With r2SCAN, we obtain for SrLu3Ni2Ge6 (space group P6/mmm) a formation enthalpy of -0.68 eV/atom. With r2SCAN+rVV10, we obtain for CdCl2-type NiI2 a B0 of 25 GPa. When it is measured, the bulk modulus is 27.7 GPa. With HSE06, we obtain for Cr2O3 (space group R-3c) a computed VBM–CBM gap of 4.53 eV. When it is measured, the band gap is 3.35 eV. With HSE06, we obtain for Rb2AgBSe4 (space group Cm) a computed smallest direct band-gap energy Eg,dir of 2.10 eV. Calculations on Al2B2P2O11 (space group Cm) with PBE yield a total magnetic moment per atom of 0.00 μ_B/atom. With PBE, we obtain for EuGd2Se4 (space group I-42d) a mean atomic volume of 25.1 Å3/atom. With r2SCAN, we obtain for PbF4 (space group P62) a formation enthalpy of -2.02 eV/atom. In experiments on PbF4 (I4/mmm), the formation enthalpy is -225 kcal/mol, or -1.95 eV/atom (298 K). With r2SCAN, we obtain for GdAgCuI5 (space group C2) a maximum magnetic moment on an individual atom of 7.00 Bohr magnetons, a magnetisation μ0M of 0.27 T and an E(lowest non-FM order) − E(FM) of 0.0 meV per magnetic atom. Calculations on Bi2Ge2PoTe4 (space group P3m1) with HSE06 yield a computed VBM–CBM gap of 0.57 eV. Calculations on Li3Ti2V2O8 (space group C2/m) with r2SCAN yield a mean atomic volume of 9.6 Å3/atom. With r2SCAN, we obtain for Ca3N2 (space group F-43m) a total magnetic moment per atom of 0.00 μ_B/atom. With r2SCAN, we obtain for HfRhGe (space group Pnma) a mean atomic volume of 16.3 Å3/atom. Calculations on Gd2UHfN4 (space group R3m) with r2SCAN yield a B0 of 192 GPa. Calculations on Cs2Rb2SeS3 (space group Pmm2) with HSE06 yield a computed VBM–CBM gap of 2.40 eV. With PBE, we obtain for DyNi4B (space group P6/mmm) an elastic shear modulus of 78 GPa and a Young's modulus of 201 GPa. With r2SCAN0, we obtain for alpha-cristobalite SiO2 a computed VBM–CBM gap of 8.65 eV. Measurements on SiO2 (phase not stated) find a band gap of 9.0 eV (300 K). With r2SCAN, we obtain for Mn3B (space group R-3m) a mass density of 3.99 g/cm3, an energy relative to the most stable decomposition products of 667 meV atom⁻¹, a cohesion energy of 3.54 eV/atom and a density of states at the Fermi energy of 0.40 per eV per atom. With r2SCAN, we obtain for ordered BSe0.5S0.5 (space group R-3m) a total magnetic moment per atom of 0.00 μ_B/atom. With r2SCAN+U, with Eu²⁺ and U = 5 eV, we obtain for Eu2(PO4)Cl (space group R3m) a r2SCAN+U band gap including 4f electrons of 3.32 eV. Calculations on MnVO3 (space group Pna21) with r2SCAN+U yield a computed VBM–CBM gap of 0.41 eV. With r2SCAN, we obtain for NbMnBe (space group Imma) a total magnetic moment per atom of 0.00 μ_B/atom. With r2SCAN, we obtain for Ti6N (space group C2/m) a formation enthalpy of -0.55 eV/atom. Calculations on Cr3CoB2 (space group Fmm2) with r2SCAN yield a mass density of 7.26 g/cm3, an energy relative to the most stable decomposition products of 94 meV atom⁻¹, a cohesion energy of 4.78 eV/atom and a density of states at the Fermi energy of 0.49 per eV per atom. With r2SCAN+rVV10, we obtain for Cs2LiAlSb2 (space group Ibam) a mass density of 4.41 g/cm3, an energy relative to the most stable decomposition products of -51 meV atom⁻¹ and a cohesion energy of 2.76 eV/atom. Calculations on CaAg2ZrF8 (space group I-4) with HSE06 yield a computed smallest direct band-gap energy Eg,dir of 4.38 eV. With r2SCAN+rVV10, we obtain for Co2MnF6 (space group Immm) a total magnetic moment per atom of 0.00 μ_B/atom. Calculations on CoSiO3 (space group R-3) (double counting: following, kelvin: 600) with PBEsol+DMFT at 600 K yield a DMFT magnetic-ion character of the band-edge states (lesser of the two edge values, 0 if there is no gap or a broad band defines it) of 91 % and a site-averaged persistent magnetic moment μ_Co in DMFT of 2.9 Bohr magnetons. Calculations on ordered SmMg1.5Cd0.5 (space group R-3m) with r2SCAN yield a formation enthalpy of -0.21 eV/atom. Calculations on TlCa2I5 (space group Cc) with PBE yield a computed VBM–CBM gap of 3.49 eV. With r2SCAN+rVV10, we obtain for NiZr2S4 (space group R-3m) a mean atomic volume of 20.5 Å3/atom. With PBE, we obtain for MgAu2Sn (space group Fm-3m) a mean atomic volume of 20.1 Å3/atom. Calculations on OsPS (space group P21/c) with HSE06 yield a computed smallest direct band-gap energy Eg,dir of 1.77 eV.